Computed values

1. Sr5Ta4O15 (P-3m1, no. 164): r²SCANh calculated band gap 4.4 eV [lab value: band gap 4.75 eV (hexagonal, powder)]